Computed values

With PBEsol, we obtain for Pb2Si3 in R-3m a c33 of 100.1 GPa, a c44 of 24.65 GPa, a ν_VRH of 0.275, a vL (polycrystal) of 3.844 km/s, a polycrystalline shear wave velocity of 2.143 km/s and a Debye temperature (elastic) of 235.6 K. With HSE06, we obtain for C2GeSi9 in P3m1 a c33 of 299.6 GPa, a c44 of 64.24 GPa, a ν_VRH of 0.220, an empirically predicted hardness HV of 11.54 GPa, a vL (polycrystal) of 8.630 km/s and a polycrystalline shear wave velocity of 5.172 km/s. With PBEsol, we obtain for CaLaNi in I4mm a c33 of 48.74 GPa, a c44 of 11.27 GPa, an orientationally averaged unscreened plasma frequency of 3.338 eV, a basal-plane Drude plasma energy ħω_p of 3.505 eV, an ωp ∥ c of 2.976 eV and an orientation-averaged ρλ product of 14.93 10⁻¹⁶ Ω m². Calculations on KRb3Sr4As4 in I4mm with PBEsol yield a c33 of 32.42 GPa, a c44 of 1.09 GPa, a max. Γ phonon freq. (computed cell) of 166.5 cm^-1 and a ν_VRH of 0.373. With HSE06, we obtain for Zr2TaNbGe2 in P-4m2 a c33 of 339.3 GPa, a c44 of 93.97 GPa and a ν_VRH of 0.294. Calculations on CaMg2As2 in P-3m1 with PBEsol yield a c33 of 88.24 GPa, a c44 of 42.12 GPa, a ν_VRH of 0.212, a vL (polycrystal) of 5.494 km/s, a polycrystalline shear wave velocity of 3.321 km/s and a Debye temperature (elastic) of 384.6 K. With PBEsol, we obtain for Be4GeSn in R-3m a c33 of 130.8 GPa, a c44 of 10.68 GPa, a ν_VRH of 0.403, a vL (polycrystal) of 4.989 km/s, a polycrystalline shear wave velocity of 2.014 km/s and a Debye temperature (elastic) of 280.1 K. With HSE03, we obtain for ZnTlAs3O6 in R3 a c33 of 49.67 GPa, a c44 of 7.87 GPa, a ν_VRH of 0.384, a vL (polycrystal) of 2.309 km/s, a polycrystalline shear wave velocity of 1.002 km/s and a Debye temperature (elastic) of 127.5 K.